PBEsol run on orthorhombic Hf2 Mo1 Si2 Ta1 in Pmn2_1, orthorhombic, neutral V_Si (next to 5 Hf, 1 Mo and 3 Ta), vs. pure elements, 24 atoms/cell finished: formation energy E_f = 4.34 eV
MACE-MPA-0 (machine-learned potential) run on rhombohedral Ba4 Zn3 in R-3m, rhombohedral, neutral V_Ba (7-fold site), Zn-rich limit, 28-atom supercell finished: formation energy E_f = 1.22 eV
r2SCAN run on monoclinic C3 N5 Ta3 W5 in Pm, monoclinic, neutral V_N (site 3 of 5), vs. pure elements, 32 atoms/cell finished: formation energy E_f = 1.83 eV
GAM run on tetragonal Al1 Ga2 In1 P4 in I-4, tetragonal, neutral In_Ga (site 1 of 2), vs. pure elements, 40 atoms/cell (remark: doubtful: it includes the strain energy of another functional's geometry) finished: formation energy E_f = 0.85 eV
PET-MAD-S 1.6 (machine-learned potential) run on Sr2Zn3Ga5 in P-4m2, neutral Ga vacancy (site 4 of 4), 30-atom cell, from the pure elements finished: formation energy E_f = 1.20 eV
PET-OMAD-S (machine-learned potential) run on monoclinic As3 Hf1 La1 Zn1 in P2_1/m, monoclinic, neutral Zn_As (next to 1 Hf, 2 La and 3 Zn), vs. pure elements, 24 atoms/cell finished: formation energy E_f = 1.95 eV
PBEsol run on tetragonal Pb7 Se1 Te6 in I4/mmm, tetragonal, neutral V_Pb (site 2 of 4), vs. pure elements, 28 atoms/cell finished: formation energy E_f = 1.81 eV
MS1 run on rhombohedral Ca2 Pt3 Sb1 in R-3m, rhombohedral, neutral Sb_Pt, vs. pure elements, 24 atoms/cell (remark: doubtful: it includes the strain energy of another functional's geometry) finished: formation energy E_f = 1.16 eV